First-principles data

CaTiN2 (Pmmn), holes; r2SCAN with spin–orbit coupling (remark: The undoped crystal's own electrons and holes change the coefficient by 10 μV/K or more up to 10¹⁸ per cm³ at 900 K, and the second set's often at heavier doping and lower temperature too. Those values hang on the gap, and on giving electrons and holes the same relaxation time. r2SCAN usually makes a gap too narrow. HSE06 gives these bands a gap of 1.84 eV); absolute Seebeck coefficient S(T = 900 K) at doping level N = 1e+18 cm⁻³: 642 uV/K; absolute Seebeck coefficient S(T = 900 K) at doping level N = 1e+19 cm⁻³: 475 uV/K; absolute Seebeck coefficient S(T = 900 K) at doping level N = 1e+20 cm⁻³: 285 uV/K; absolute Seebeck coefficient S(T = 900 K) at doping level N = 1e+21 cm⁻³: 132 uV/K
tungsten molybdenum sulfide (WMo2S6) (P3m1, #156), positive charge carriers (holes); HSE06 with spin–orbit coupling; absolute Seebeck coefficient S(T = 900 K) at doping level N = 1e+18 cm⁻³: 607 uV/K; absolute Seebeck coefficient S(T = 900 K) at doping level N = 1e+19 cm⁻³: 410 uV/K; absolute Seebeck coefficient S(T = 900 K) at doping level N = 1e+20 cm⁻³: 223 uV/K; absolute Seebeck coefficient S(T = 900 K) at doping level N = 1e+21 cm⁻³: 80 uV/K
Al4SbAs3 (P-43m), electrons; r2SCAN with spin–orbit coupling; absolute Seebeck coefficient S(T = 900 K) at doping level N = 1e+18 cm⁻³: -446 uV/K; absolute Seebeck coefficient S(T = 900 K) at doping level N = 1e+19 cm⁻³: -260 uV/K; absolute Seebeck coefficient S(T = 900 K) at doping level N = 1e+20 cm⁻³: -108 uV/K
Cd2OTe (I-42d), holes; HSE06 with spin–orbit coupling; absolute Seebeck coefficient S(T = 900 K) at doping level N = 1e+18 cm⁻³: -175 uV/K; absolute Seebeck coefficient S(T = 900 K) at doping level N = 1e+19 cm⁻³: -16 uV/K; absolute Seebeck coefficient S(T = 900 K) at doping level N = 1e+20 cm⁻³: 350 uV/K; absolute Seebeck coefficient S(T = 900 K) at doping level N = 1e+21 cm⁻³: 175 uV/K
beta-SrAl2O4 (P63, #173), positive charge carriers (holes); HSE06 with spin–orbit coupling; absolute Seebeck coefficient S(T = 900 K) at doping level N = 1e+18 cm⁻³: 795 uV/K; absolute Seebeck coefficient S(T = 900 K) at doping level N = 1e+19 cm⁻³: 596 uV/K; absolute Seebeck coefficient S(T = 900 K) at doping level N = 1e+20 cm⁻³: 398 uV/K; absolute Seebeck coefficient S(T = 900 K) at doping level N = 1e+21 cm⁻³: 204 uV/K
potassium sodium aluminum phosphide (K2NaAlP2) (Ibam, #72), positive charge carriers (holes); r2SCAN with spin–orbit coupling; absolute Seebeck coefficient S(T = 900 K) at doping level N = 1e+18 cm⁻³: 751 uV/K; absolute Seebeck coefficient S(T = 900 K) at doping level N = 1e+19 cm⁻³: 553 uV/K; absolute Seebeck coefficient S(T = 900 K) at doping level N = 1e+20 cm⁻³: 355 uV/K; absolute Seebeck coefficient S(T = 900 K) at doping level N = 1e+21 cm⁻³: 165 uV/K
AgAsSe3F6 (C2/m), holes; r2SCAN with spin–orbit coupling; absolute Seebeck coefficient S(T = 900 K) at doping level N = 1e+18 cm⁻³: 789 uV/K; absolute Seebeck coefficient S(T = 900 K) at doping level N = 1e+19 cm⁻³: 591 uV/K; absolute Seebeck coefficient S(T = 900 K) at doping level N = 1e+20 cm⁻³: 393 uV/K; absolute Seebeck coefficient S(T = 900 K) at doping level N = 1e+21 cm⁻³: 200 uV/K
A15 Ta3Sb, free carriers (electrons); r2SCAN with spin–orbit coupling (remark: The undoped crystal's own electrons and holes change the coefficient by 10 μV/K or more up to 10²¹ per cm³ at 300 K, up to 10²¹ at 600 K and up to 10²¹ at 900 K, and the second set's often at heavier doping and lower temperature too. Those values, of which some even have their sign reversed, hang on the overlap, and on giving electrons and holes the same relaxation time. HSE06 gives these bands no gap); absolute Seebeck coefficient S(T = 900 K) at doping level N = 1e+18 cm⁻³: 14 uV/K; absolute Seebeck coefficient S(T = 900 K) at doping level N = 1e+19 cm⁻³: 14 uV/K; absolute Seebeck coefficient S(T = 900 K) at doping level N = 1e+20 cm⁻³: 11 uV/K; absolute Seebeck coefficient S(T = 900 K) at doping level N = 1e+21 cm⁻³: -21 uV/K
LiHSO4 (P21/c, #14), free carriers (electrons); r2SCAN with spin–orbit coupling; absolute Seebeck coefficient S(T = 900 K) at doping level N = 1e+18 cm⁻³: -573 uV/K; absolute Seebeck coefficient S(T = 900 K) at doping level N = 1e+19 cm⁻³: -375 uV/K; absolute Seebeck coefficient S(T = 900 K) at doping level N = 1e+20 cm⁻³: -188 uV/K
vanadium iron aluminum silicide (VFe4AlSi2) (R-3m, #166), positive charge carriers (holes); r2SCAN with spin–orbit coupling (remark: The undoped crystal's own electrons and holes change the coefficient by 10 μV/K or more up to 10¹⁸ per cm³ at 600 K and up to 10¹⁹ at 900 K, and the second set's often at heavier doping and lower temperature too. Those values hang on the gap, and on giving electrons and holes the same relaxation time); absolute Seebeck coefficient S(T = 900 K) at doping level N = 1e+18 cm⁻³: 313 uV/K; absolute Seebeck coefficient S(T = 900 K) at doping level N = 1e+19 cm⁻³: 345 uV/K; absolute Seebeck coefficient S(T = 900 K) at doping level N = 1e+20 cm⁻³: 318 uV/K; absolute Seebeck coefficient S(T = 900 K) at doping level N = 1e+21 cm⁻³: 163 uV/K
CsSbF6 (R-3), holes; HSE06 with spin–orbit coupling (remark: The holes are so heavy that they may hop rather than move in bands, which the calculation assumes); absolute Seebeck coefficient S(T = 900 K) at doping level N = 1e+18 cm⁻³: 924 uV/K; absolute Seebeck coefficient S(T = 900 K) at doping level N = 1e+19 cm⁻³: 726 uV/K; absolute Seebeck coefficient S(T = 900 K) at doping level N = 1e+20 cm⁻³: 527 uV/K; absolute Seebeck coefficient S(T = 900 K) at doping level N = 1e+21 cm⁻³: 328 uV/K
indium molybdenum selenide (InMo3Se3) (P63/m, #176), free carriers (electrons); HSE06 with spin–orbit coupling; absolute Seebeck coefficient S(T = 900 K) at doping level N = 1e+18 cm⁻³: -1 uV/K; absolute Seebeck coefficient S(T = 900 K) at doping level N = 1e+19 cm⁻³: -1 uV/K; absolute Seebeck coefficient S(T = 900 K) at doping level N = 1e+20 cm⁻³: -1 uV/K; absolute Seebeck coefficient S(T = 900 K) at doping level N = 1e+21 cm⁻³: -25 uV/K